## Cl⁻ formation from gaseous WCl4(OH) by electron-induced ion-pair dissociation, leaving WCl3(OH)⁺
CCSD(T)//ωB97X-D3(BJ) results
remark: not checked against measurements
thermochemical threshold energy at 0 K: 7.32 eV

## gas-phase dissociative electron attachment e⁻ + SiCl4(NHMe2) → SiCl3(NHMe2) + Cl⁻
CCSD(T)//ωB97X-D3(BJ) results
remark: not checked against measurements
thermochemical threshold energy at 0 K: 0.73 eV

## gas-phase dissociative ionization e⁻ + YCl2(NMe2) → YCl(NMe2)⁺ + Cl + 2 e⁻
CCSD(T)//ωB97X-D3(BJ) results
remark: not checked against measurements
thermochemical threshold energy at 0 K: 11.18 eV

## the gas-phase dissociative electron attachment e⁻ + Sc(NH2)(OiPr)2 → Sc(OiPr)2 + NH2⁻
PBE0-D3(BJ)//ωB97X-D3(BJ) results
remark: not checked against measurements
thermochemical threshold energy at 0 K: 3.55 eV

## gas-phase dissociative ionization e⁻ + SbCl2(NHtBu) → SbCl2⁺ + NHtBu + 2 e⁻
ωB97M-V//ωB97X-D3(BJ) results
remark: not checked against measurements
thermochemical threshold energy at 0 K: 11.03 eV

## gas-phase dissociative ionization e⁻ + La(SiMe3)Cl2 → LaCl2 + SiMe3⁺ + 2 e⁻
r2SCAN-D4//ωB97X-D3(BJ) results
remark: not checked against measurements
thermochemical threshold energy at 0 K: 8.43 eV

## gas-phase DEA of PdH(hfac) releasing the hfac⁻ anion and neutral PdH, hfac: hexafluoroacetylacetonato
B2GP-PLYP-D3(BJ)//ωB97X-D3(BJ) results
remark: not checked against measurements
thermochemical threshold energy at 0 K: -1.11 eV

## gas-phase ion-pair formation e⁻ + MgCp(iPr) → MgCp⁻ + iPr⁺ + e⁻
ωB97M-V//ωB97X-D3(BJ) results
remark: not checked against measurements
thermochemical threshold energy at 0 K: 8.50 eV